{"formula": "LiRhO2", "sg": "Fd-3m", "xc": "r2SCAN", "effective longitudinal optical phonon frequency [meV]": 54}
{"formula": "orthorhombic antiperovskite Ca3PN", "xc": "r2SCAN", "effective longitudinal optical phonon frequency [meV]": 46}
{"formula": "K3AsS3", "sg": "#198", "xc": "r²SCAN+rVV10 and r²SCAN", "effective longitudinal optical phonon frequency [meV]": 22}
{"formula": "NaNd3GeS7", "sg": "P63", "xc": "r2SCAN", "effective longitudinal optical phonon frequency [meV]": 32}
{"formula": "Y4N2S3", "sg": "C2/m", "xc": "r2SCAN", "effective longitudinal optical phonon frequency [meV]": 52}
{"formula": "Ir2Se3", "sg": "#167", "xc": "r2SCAN", "effective longitudinal optical phonon frequency [meV]": 30}
{"formula": "ordered Cd0.25Zn0.75Te", "sg": "#215", "xc": "r²SCAN+rVV10 and r²SCAN", "effective longitudinal optical phonon frequency [meV]": 24}
{"formula": "ordered In0.5Al0.5N", "sg": "#33", "xc": "r2SCAN", "effective longitudinal optical phonon frequency [meV]": 83}
{"formula": "Sr2ZnSbAs", "sg": "Cmc21", "xc": "r²SCAN+rVV10 and r²SCAN", "effective longitudinal optical phonon frequency [meV]": 20}
{"formula": "Pb2O3", "sg": "#14", "xc": "r2SCAN", "effective longitudinal optical phonon frequency [meV]": 44}
{"formula": "Sr2Zr3O8", "sg": "#12", "xc": "r2SCAN", "effective longitudinal optical phonon frequency [meV]": 70}
{"formula": "paraelectric SbSI", "xc": "r²SCAN+rVV10 and r²SCAN", "effective longitudinal optical phonon frequency [meV]": 16}
{"formula": "Ba3Ca2Ge2N6", "sg": "C2/c", "xc": "r2SCAN", "effective longitudinal optical phonon frequency [meV]": 44}
{"formula": "Ba2CdAs2", "sg": "#36", "xc": "r²SCAN+rVV10 and r²SCAN", "effective longitudinal optical phonon frequency [meV]": 21}
{"formula": "BiScO4", "sg": "#65", "xc": "r2SCAN", "effective longitudinal optical phonon frequency [meV]": 69}
{"formula": "NaTbSe2", "sg": "#166", "xc": "r²SCAN+rVV10 and r²SCAN", "effective longitudinal optical phonon frequency [meV]": 27}
{"formula": "C10H8ClCuN2S", "sg": "#2", "xc": "r²SCAN+rVV10 and r²SCAN", "effective longitudinal optical phonon frequency [meV]": 28}
{"formula": "ordered ZnTe0.5Se0.5", "sg": "#115", "xc": "r²SCAN+rVV10 and r²SCAN", "effective longitudinal optical phonon frequency [meV]": 28}
{"formula": "Al5Sb3Se3", "sg": "Pmm2", "xc": "r²SCAN+rVV10 and r²SCAN", "effective longitudinal optical phonon frequency [meV]": 34}
{"formula": "Cu3NbTeSe3", "sg": "#160", "xc": "r2SCAN", "effective longitudinal optical phonon frequency [meV]": 28}
{"formula": "half-Heusler TaFeSb", "xc": "r2SCAN", "effective longitudinal optical phonon frequency [meV]": 44}
{"formula": "Ba3Te2S", "sg": "P-3m1", "xc": "r²SCAN+rVV10 and r²SCAN", "effective longitudinal optical phonon frequency [meV]": 22}
{"formula": "Sb2S3", "sg": "#166", "xc": "r²SCAN+rVV10 and r²SCAN", "effective longitudinal optical phonon frequency [meV]": 28}
{"formula": "Ba2ScAlSe5", "sg": "#36", "xc": "r²SCAN+rVV10 and r²SCAN", "effective longitudinal optical phonon frequency [meV]": 24}
{"formula": "Sr2Ca2Bi2S", "sg": "#139", "xc": "r²SCAN+rVV10 and r²SCAN", "effective longitudinal optical phonon frequency [meV]": 17}
{"formula": "SrCaSn2O6", "sg": "#31", "xc": "r2SCAN", "effective longitudinal optical phonon frequency [meV]": 62}
{"formula": "BiSeI", "sg": "#62", "xc": "r²SCAN+rVV10 and r²SCAN", "effective longitudinal optical phonon frequency [meV]": 13}
{"formula": "ZrO2", "sg": "Pnma", "xc": "r2SCAN", "effective longitudinal optical phonon frequency [meV]": 81}
{"formula": "KZnSb", "sg": "#194", "xc": "r²SCAN+rVV10 and r²SCAN", "effective longitudinal optical phonon frequency [meV]": 20}
{"formula": "BiSb3Te6", "sg": "R3m", "xc": "r²SCAN+rVV10 and r²SCAN", "effective longitudinal optical phonon frequency [meV]": 15}
{"formula": "ZnTe", "sg": "#216", "xc": "r²SCAN+rVV10 and r²SCAN", "effective longitudinal optical phonon frequency [meV]": 26}
{"formula": "ordered Cd0.5Zn0.5S", "sg": "#33", "xc": "r2SCAN", "effective longitudinal optical phonon frequency [meV]": 38}